Relaxed structures from a DFT study of Mo on In's site next to Zn on In's site in In2O3 (Ia-3)

They can include metastable forms and reference structures, such as a clean host or a free molecule. Learned potentials proposed many of the starting structures, and made any amorphous part.

A periodic cell (In62MoO96Zn, charge +1, net moment 1 μB), relaxed in r2SCAN:
160
Lattice="-10.1569 0 10.1569 -10.1569 0 -10.1569 0 -10.1569 -10.1569" pbc="T T T"
O -8.98 -9.033 -16.824
O -11.738 -8.959 -16.378
In -10.158 -7.612 -15.579
In -7.635 -9.81 -15.251
O -13.665 -8.955 -14.117
O -9.064 -8.59 -14.041
O -11.28 -6.646 -14.041
O -6.312 -9.05 -13.693
In -12.694 -7.616 -12.689
In -7.616 -7.629 -12.707
In -10.495 -5.08 -12.696
O -11.346 -9.038 -11.72
O -8.956 -6.202 -11.727
O -14.117 -8.586 -11.354
O -6.176 -6.665 -11.367
O -11.288 -3.487 -11.362
O -8.57 -8.961 -11.266
O -11.727 -6.26 -11.271
O -3.747 -8.517 -11.168
In -10.155 -7.62 -10.495
In -12.696 -9.814 -10.152
Mo -2.613 -9.794 -10.225
In -7.624 -5.421 -10.162
In -12.699 -4.719 -10.157
In -15.238 -7.618 -9.815
In -5.092 -7.585 -9.809
In -10.167 -2.525 -9.814
O -16.816 -8.958 -9.056
O -1.229 -8.652 -9.057
O -11.759 -1.11 -9.066
O -6.587 -8.957 -9.033
O -11.276 -8.584 -8.951
O -9.034 -6.653 -8.957
O -13.672 -6.262 -9.043
O -3.51 -6.294 -9.018
O -8.597 -3.881 -9.046
O -14.126 -3.492 -8.97
O -3.765 -9.175 -8.699
O -14.044 -9.04 -8.586
O -16.443 -6.192 -8.594
O -6.277 -6.187 -8.586
O -11.36 -3.925 -8.592
O -8.978 -1.117 -8.589
In -17.775 -7.616 -7.62
In -12.704 -7.616 -7.615
In -7.614 -7.616 -7.61
In -2.535 -7.614 -7.612
In -14.898 -5.079 -7.616
In -9.818 -5.072 -7.621
In -4.736 -5.071 -7.607
In -12.709 -2.518 -7.627
In -7.621 -2.543 -7.617
In -10.515 -0.005 -7.618
O -11.357 -6.186 -6.652
O -1.199 -6.202 -6.658
O -16.436 -3.958 -6.654
O -8.953 -9.041 -6.642
O -6.278 -3.962 -6.643
O -14.044 -1.099 -6.649
O -16.358 -8.587 -6.292
O -6.173 -8.597 -6.288
O -14.127 -6.651 -6.27
O -3.964 -6.667 -6.279
O -9.047 -3.508 -6.278
O -11.283 -1.568 -6.281
O -11.738 -8.953 -6.178
O -18.746 -6.273 -6.196
O -8.589 -6.279 -6.192
O -13.668 -3.872 -6.206
O -3.507 -3.885 -6.186
O -6.653 -1.2 -6.194
In -10.159 -7.618 -5.426
In -15.238 -2.541 -5.421
In -5.074 -2.537 -5.413
In -7.621 -9.818 -5.075
In -12.703 -5.419 -5.086
In -2.539 -5.427 -5.077
In -17.773 -4.736 -5.08
In -7.623 -4.734 -5.078
In -12.696 -0.342 -5.07
In -15.248 -7.637 -4.727
In -5.081 -7.619 -4.725
In -10.157 -2.541 -4.733
O -16.807 -6.275 -3.961
O -6.653 -6.28 -3.964
O -11.727 -3.889 -3.963
O -1.559 -3.881 -3.973
O -8.585 -1.197 -3.964
O -13.728 -8.995 -3.89
O -9.07 -8.602 -3.862
O -11.278 -6.666 -3.876
O -16.348 -3.509 -3.882
O -6.188 -3.512 -3.884
O -14.117 -1.57 -3.883
O -3.961 -1.577 -3.829
O -6.286 -9.043 -3.507
O -14.042 -6.196 -3.512
O -3.882 -6.181 -3.498
O -19.115 -3.963 -3.507
O -8.952 -3.958 -3.505
O -11.351 -1.119 -3.506
Zn -4.935 -0.102 -2.841
In -12.717 -7.624 -2.574
In -7.585 -2.519 -2.553
In -2.527 -2.545 -2.572
In -7.628 -7.62 -2.541
In -15.577 -5.078 -2.544
In -10.496 -5.077 -2.545
In -5.426 -5.073 -2.54
In -17.766 -2.547 -2.539
In -12.695 -2.544 -2.536
In -14.891 -0.002 -2.536
In -9.808 -0.001 -2.537
O -8.964 -6.202 -1.567
O -14.03 -3.973 -1.562
O -3.89 -3.883 -1.574
O -16.435 -1.114 -1.567
O -6.135 -1.108 -1.591
O -11.466 -9.16 -1.452
O -6.2 -6.65 -1.202
O -11.262 -3.512 -1.195
O -19.191 -1.579 -1.194
O -8.991 -1.567 -1.2
O -8.646 -8.964 -1.113
O -11.719 -6.299 -1.128
O -16.798 -3.889 -1.115
O -6.657 -3.886 -1.122
O -13.664 -1.2 -1.114
O -3.293 -1.114 -0.854
In -10.166 -7.606 -0.335
In -5.114 -2.553 -0.339
In -15.231 -2.543 -0.338
In -7.626 -5.427 -0.001
In -12.687 -4.743 0.004
In -17.778 -0.347 0.002
In -7.571 -0.336 -0.028
In -10.144 -2.53 0.339
O -8.588 -3.886 1.115
O -11.723 -1.199 1.121
O -9.071 -6.664 1.208
O -14.114 -3.517 1.203
O -16.356 -1.573 1.199
O -6.201 -1.568 1.193
O -11.354 -3.961 1.57
O -8.949 -1.1 1.558
In -9.814 -5.071 2.543
In -12.692 -2.535 2.549
In -7.63 -2.535 2.54
In -15.583 -0.003 2.54
In -10.502 0 2.545
In -5.426 -0.02 2.54
O -14.042 -1.114 3.534
O -9.043 -3.506 3.88
O -11.281 -1.557 3.9
O -6.653 -1.2 3.962
In -12.716 -0.323 5.111
In -10.151 -2.536 5.418
O -8.586 -1.203 6.199
O -11.356 -1.102 6.669
In -9.808 -0.026 7.633
